Calculated properties

| crystal | symmetry | theory | result |
|---|---|---|---|
| C16H18Au2Cl2S2 | No. 14 | r2SCAN+rVV10 | Cl 3p PDOS per atom integrated over occupied states 5.6; chlorine 3p band centre (filled states only, valence band top at zero) -1.74 eV |
| C12H8ClNO5S | No. 2 | r2SCAN+rVV10 | volume 10.8 A^3/atom |
| Ba3InRu2O9 | P63/mmc | HSE06 | calculated smallest valence-to-conduction band separation at the same k-point 1.65 eV |
| Mg5PdSn | No. 123 | r2SCAN | plasma frequency 5.24 eV; Fermi-surface rms average of vF 8.67 ×10⁵ m/s; resistivity–mean free path product (ρλ) 16.5 ×10⁻¹⁶ Ω m²; lowest plasma frequency ωp 5.11 eV; highest plasma frequency ωp in any direction 5.48 eV; best-axis ρλ 15.4 ×10⁻¹⁶ Ω m² |
| TlSmMo2O8 | No. 60 | r2SCAN | conduction-band effective mass 2.20 mₑ |
| Co3CdN | No. 221 | r2SCAN | λ at the reflectance dip 470 nm; reflectance at the dip minimum 33 % |
| Ca2MgGe2O7 | P-421m | r2SCAN | average QTAIM charge of Ca 1.66 e; average QTAIM charge of Mg 1.74 e; average QTAIM charge of Ge 2.39 e; average QTAIM charge of O -1.41 e |
| K2Na2HgSb2 | No. 166 | r2SCAN | r²SCAN energy gap without spin-orbit interaction 1.18 eV |